[PBE] Ti4Ni3P8 [P-4m2], -1.6% biaxial strain in the (001) plane: density of states within about 0.4 eV of the Fermi energy = 0.460 states/eV per atom, strain-induced change in total energy = 6.226 meV per atom, mean in-plane stress σ∥ (positive = tensile) = -4.107 GPa
[r2SCAN+D3(BJ)] ordered WS₀.₇₅Te₁.₂₅ [No. 6], under uniaxial strain of +2% in the [010] direction: density of states within about 0.4 eV of the Fermi energy = 0.226 states/eV per atom, strain-induced change in total energy = 4.335 meV per atom, σ (uniaxial, tension positive) = 2.804 GPa
[PBEsol] Sn2GePb5 [P3m1]: density of states within about 0.4 eV of the Fermi energy = 0.308 states/eV per atom
[PBE] HfTi2VO8 [Cmmm] (remark: doubtful: the average over energy may be far from the value at the Fermi level itself, and can even change the other way): density of states within about 0.4 eV of the Fermi energy = 0.264 states/eV per atom, spin polarisation near the Fermi level = 94.44 %
[PBEsol] LiMn₃Fe₂O₈ [No. 160], external pressure of 3 GPa: density of states within about 0.4 eV of the Fermi energy = 0.516 states/eV per atom, spin polarisation near the Fermi level = -95.16 %, maximum site-projected spin moment = 3.395 μ_B
[PBEsol] Ag₃Cu₃Sn₂ [No. 6], under uniaxial strain of -0.8% in the [001] direction: density of states within about 0.4 eV of the Fermi energy = 0.265 states/eV per atom, strain-induced change in total energy = 0.266 meV per atom, σ (uniaxial, tension positive) = -0.591 GPa
[LAK] ordered HfS₁.₅Se₀.₅ [No. 44], at the lattice parameters of Mo₂S₃Se: density of states within about 0.4 eV of the Fermi energy = 0.220 states/eV per atom
[LDA] MnGa₄ [No. 229] (remark: doubtful): density of states within about 0.4 eV of the Fermi energy = 0.345 states/eV per atom
[PBE] SnGeSi [No. 8]: density of states within about 0.4 eV of the Fermi energy = 0.135 states/eV per atom
[PBE] ZrTa₇Si₈ [No. 47]: density of states within about 0.4 eV of the Fermi energy = 0.403 states/eV per atom
[revPBE] Hf₂ZrNbO₈ [No. 25] (remark: doubtful): density of states within about 0.4 eV of the Fermi energy = 0.258 states/eV per atom
[PBEsol] NbVWS₈ [No. 8]: density of states within about 0.4 eV of the Fermi energy = 0.294 states/eV per atom
[PBE+D3(BJ)] Ti₂VSnSe₈ [No. 164], (0001) plane strained biaxially by -3.6%, remaining dimensions unchanged: density of states within about 0.4 eV of the Fermi energy = 0.412 states/eV per atom, spin polarisation near the Fermi level = 17.46 %, maximum site-projected spin moment = 0.962 μ_B, strain-induced change in total energy = 26.42 meV per atom, mean in-plane stress σ∥ (positive = tensile) = -5.679 GPa
[rSCAN] LaFe₃Si₂ [No. 191], (0001) in-plane biaxial strain of -1.2%: density of states within about 0.4 eV of the Fermi energy = 0.614 states/eV per atom, maximum site-projected spin moment = 2.304 μ_B, mean in-plane stress σ∥ (positive = tensile) = -2.538 GPa
[PBEsol] B2 MnPd (remark: doubtful): density of states within about 0.4 eV of the Fermi energy = 0.592 states/eV per atom
[r²SCAN] Hf₅TiN₆ [No. 123], under uniaxial strain of +1% in the [100] direction: density of states within about 0.4 eV of the Fermi energy = 0.326 states/eV per atom